When Fᵢ-Ti_Hf in monoclinic HfO₂ in P2₁/c, no. 14 (charge -2, spin 1/2, about C1 symmetry, nucleus: Hf with 7 O at 2.01 to 2.32 Å, 3.72 Å from the atom with the most spin) is calculated with HSE06 (remark: hardly checked against measurements for such a metal; the isotropic part lacks core polarization), the ¹⁷⁷Hf principal hyperfine coupling constant (smallest in magnitude) is 7.85 MHz, the intermediate-magnitude principal value of the ¹⁷⁷Hf hyperfine tensor is 8.07 MHz and the largest-magnitude principal value of the ¹⁷⁷Hf hyperfine tensor is 9.41 MHz.

When a free-standing [110] NW (diameter 1.18 nm) of Os₂Al₃ in I4/mmm, no. 139 (35 atoms per repeat, as Al21Os14) is calculated with PBEsol on rescaled r2SCAN geometries (remark: this method missed its lab check on elements' work functions; partly reconstructed from the ideal cut), the Φ is 4.32 eV.

When aqueous Si-Br bond hydrolysis in the halogen-etched Si model cluster Si(SiH₃)₃-Br (2 further explicit waters, in pure water, associative path) is calculated with r2SCAN-D4/SMD//B3LYP-D4 (remark: this method missed its lab check), the Gibbs free energy of the reactant complex relative to the separated reactants at 25 °C is 22.8 kJ/mol, the relative Gibbs energy of the intermediate adduct (25 °C, separated reactants taken as zero) is 12.9 kJ/mol, the ΔG(TS2, Si–Br cleavage + H transfer) vs. separated reactants at 25 °C is 15.6 kJ/mol and the ΔGPC relative to isolated reactants (T = 25 °C) is 1.6 kJ/mol.

When the reaction Ir(hfac)(CO)2* → Ir(CF3C(O)CC(CF3)O)(CO)2* + H* on Ir(100) (hfac: hexafluoroacetylacetonate) is calculated with harmonic transition-state theory on optB88-vdW//rev-vdW-DF2 (remark: the same calculation in rev-vdW-DF2 missed its lab check on barriers; it probably has a faster way to split), the log10 of the forward rate coefficient in s⁻¹ at 200 °C is 6.4, the log10 of the forward rate coefficient in s⁻¹ at 300 °C is 7.5, the log10 of the forward rate coefficient in s⁻¹ at 400 °C is 8.3, the log₁₀(k_−1/s⁻¹), reverse step, per site with θ = 1 for each reacting adsorbate, T = 300 °C is 3.7 and the reactive sticking coefficient at 300 °C (log10) is 0.0.